DFT results

compound, system, theory, remark, absolute IR intensity A per cell (E-field perpendicular to the surface) [km/mol]
hydroxylated (101) face of α-cristobalite SiO2 with 4.9 OH nm⁻² present as single silanols, "band of the antisymmetric Hf-N stretch of N bonded to two C and Hf (mixed with the rock of CH3 bonded to N; symmetric N-C stretch of CH3 bonded to N; one mode per cell) at the reacting site after the step Ge-O-H* + Hf(NMe2)4 → Ge-O-Hf(NMe2)3* + HNMe2 (earlier: GeCl4 binds at O-H and loses Cl as HCl, then H2O replaces the grafted group's Cl with OH, releasing HCl (three times)), lateral cell size 1.6 nm²", rev-vdW-DF2, not checked against measurements; the product may have lower forms, 1.7